Formula & Symmetry & System & Method & Remark & Result \\
\hline
Cu$_2$Ag$_3$Ni$_2$ & C2/m, No. 12 & - & r²SCAN & - & density of electronic states g(E) within roughly 0.2 eV on either side of the Fermi level 0.463 states/eV per atom \\
Ga$_3$Co$_4$Ge & P4/mmm, No. 123 & at p = 10 GPa & GGA-PBEsol & - & density of electronic states g(E) within roughly 0.2 eV on either side of the Fermi level 0.557 states/eV per atom; spin polarization near the Fermi level 26.05 %; largest atomic spin magnetic moment 0.534 μB \\
SnV2S5Te & P3m1 & +1.5% biaxial strain in the (0001) plane & PBEsol+SOC & - & density of electronic states g(E) within roughly 0.2 eV on either side of the Fermi level 0.494 states/eV per atom; largest atomic spin magnetic moment 0.725 μB; maximum magnitude of the site-projected orbital moment 0.023 μB \\
Cu$_5$Ag & P$\bar{6}$2m, No. 189 & - & WC & - & density of electronic states g(E) within roughly 0.2 eV on either side of the Fermi level 0.312 states/eV per atom \\
Ga$_2$In$_2$N$_3$As & P3m1, No. 156 & ε_[0001] = -1.6%, uniaxial & r²SCAN & - & density of electronic states g(E) within roughly 0.2 eV on either side of the Fermi level 0.061 states/eV per atom; strain energy 2.464 meV/atom; uniaxial stress (tension positive) -3.042 GPa \\
Ir$_5$CrV$_4$ & P4/mmm, No. 123 & - & TPSS & - & density of electronic states g(E) within roughly 0.2 eV on either side of the Fermi level 1.064 states/eV per atom \\
Ni5Ga3 & Cmmm & - & GGA-PBEsol & - & density of electronic states g(E) within roughly 0.2 eV on either side of the Fermi level 0.480 states/eV per atom \\
Cu3Au-type InPt$_3$ & - & ε_[110] = -1.6%, uniaxial & r²SCAN & - & density of electronic states g(E) within roughly 0.2 eV on either side of the Fermi level 0.714 states/eV per atom; Fermi-surface average of v$_F$ 4.176 10⁵ m/s; strain energy 2.862 meV/atom; uniaxial stress (tension positive) -3.726 GPa \\
GaAg$_2$Au$_2$ & Cmcm, No. 63 & - & GGA-PBEsol & - & density of electronic states g(E) within roughly 0.2 eV on either side of the Fermi level 0.264 states/eV per atom; ΔE relative to C2/c 36.17 meV/atom \\
BiIn & P4/nmm, No. 129 & ε_[110] = -2%, uniaxial & GGA-PBEsol & doubtful: it relaxed to a cell whose proportions differ from the given one's by over 8% & density of electronic states g(E) within roughly 0.2 eV on either side of the Fermi level 0.247 states/eV per atom; Fermi-surface average of v$_F$ 6.639 10⁵ m/s; strain energy 2.415 meV/atom; uniaxial stress (tension positive) -1.192 GPa \\
Au$_2$LiF$_6$ & P321, No. 150 & - & r²SCAN & - & density of electronic states g(E) within roughly 0.2 eV on either side of the Fermi level 0.362 states/eV per atom \\
NiBa$_4$ & Fdd2, No. 43 & ε$_{biax}$ = +1% in the (001) plane & WC & - & density of electronic states g(E) within roughly 0.2 eV on either side of the Fermi level 0.756 states/eV per atom \\
IrSb & P63mc & - & DFT-LDA & - & density of electronic states g(E) within roughly 0.2 eV on either side of the Fermi level 0.441 states/eV per atom; Fermi-surface average of v$_F$ 7.282 10⁵ m/s; ΔE relative to P63/mmc 521.6 meV/atom \\
NiZrSi$_3$ & Cmmm, No. 65 & at p = 3 GPa & r²SCAN & - & density of electronic states g(E) within roughly 0.2 eV on either side of the Fermi level 0.197 states/eV per atom \\
RuRe$_3$ & Imm2, No. 44 & -3.6% uniaxial deformation along [001], cell otherwise fixed & r²SCAN & - & density of electronic states g(E) within roughly 0.2 eV on either side of the Fermi level 0.687 states/eV per atom; Fermi-surface average of v$_F$ 5.280 10⁵ m/s; strain energy 41.46 meV/atom; uniaxial stress (tension positive) -26.66 GPa \\
In$_8$Co & P$\bar{6}$2m, No. 189 & ε$_{biax}$ = -0.75% in the (0001) plane & GGA-PBEsol & - & density of electronic states g(E) within roughly 0.2 eV on either side of the Fermi level 0.443 states/eV per atom; mean in-plane stress σ$_∥$ (positive = tensile) -0.518 GPa \\
NbO$_2$ & Fmm2, No. 42 & - & r²SCAN+D3(BJ) & - & density of electronic states g(E) within roughly 0.2 eV on either side of the Fermi level 0.466 states/eV per atom; Fermi-surface average of v$_F$ 2.869 10⁵ m/s \\
Ru$_4$Ag$_3$InCo$_2$ & Amm2, No. 38 & - & GGA-PBEsol & - & density of electronic states g(E) within roughly 0.2 eV on either side of the Fermi level 1.067 states/eV per atom; spin polarization near the Fermi level -18.97 %; largest atomic spin magnetic moment 0.936 μB \\
V2MoSe4Te2 & P3m1 & on the lattice of Ta2MoSe4Te2 & r²SCAN+rVV10 & - & density of electronic states g(E) within roughly 0.2 eV on either side of the Fermi level 0.265 states/eV per atom; spin polarization near the Fermi level 43.36 %; largest atomic spin magnetic moment 1.240 μB \\
Ca5PdAu4 & P4/mmm & - & OFR2 & doubtful: the k-mesh, or the interpolation on it, may be too coarse & density of electronic states g(E) within roughly 0.2 eV on either side of the Fermi level 0.544 states/eV per atom \\
V$_2$O & P$\bar{3}$m1, No. 164 & - & GGA-PBEsol & - & density of electronic states g(E) within roughly 0.2 eV on either side of the Fermi level 0.700 states/eV per atom; Fermi-surface average of v$_F$ 2.487 10⁵ m/s \\
AlTaHf & P6$_3$/mmc, No. 194 & - & WC & - & density of electronic states g(E) within roughly 0.2 eV on either side of the Fermi level 0.386 states/eV per atom; Voigt–Reuss–Hill shear modulus 77.80 GPa; Hill Young's modulus E$_H$ 199.8 GPa; elastic tensor component C$_{11}$ 268.1 GPa; elastic tensor component C$_{12}$ 125.4 GPa; elastic tensor component C$_{13}$ 62.49 GPa \\
InFe$_5$ & P$\bar{3}$m1, No. 164 & - & DFT-LDA & - & density of electronic states g(E) within roughly 0.2 eV on either side of the Fermi level 0.696 states/eV per atom; spin polarization near the Fermi level -15.61 %; largest atomic spin magnetic moment 2.287 μB \\
MoTaSi$_2$C$_4$ & P3m1, No. 156 & at p = 6 GPa & vdW-DF3-opt1 & - & density of electronic states g(E) within roughly 0.2 eV on either side of the Fermi level 0.386 states/eV per atom \\